Simulation summary

Calculations on Ga₆InAs₇ (space group R3m, #160) (+0.8% biaxial strain in the (11-20) plane) with PET-MAD-S 1.6+D3(BJ) (machine-learned potential) yield a volume of 23.5 A^3/atom. Calculations on VGeSi (space group Fdd2) with r2SCAN meta-GGA yield a ρ of 6.222 g/cm³, an average nearest-neighbour interatomic distance of 2.502 Å, a lattice parameter a of 4.637 Å, a b of 8.490 Å, a c-axis lattice parameter of 8.223 Å and a mean V-site bond distance (CN = 10) of 2.636 Å. Calculations on Sn₄MnRb (space group Pnma, #62) with GGA-PBE yield a magnetic moment per atom of 0.53 μ_B/atom. With SCAN, we obtain for WLuAs₃ (space group R-3c, #167) (at 4 GPa) a N(E) within ~0.2 eV of EF of 0.603 states/eV per atom.